| Compound | Symmetry | Method | g(EF) [per eV per atom] |
|---|---|---|---|
| Ba2CuAu3 | Fmmm | DFT-r2SCAN | 0.32 |
| Al₈Co₄Y | #139 | DFT-r2SCAN | 0.37 |
| BiCSc₄Si | #63 | DFT-r2SCAN | 0.69 |
| K3Nb8O21 | P63/mcm | DFT-r2SCAN | 0.18 |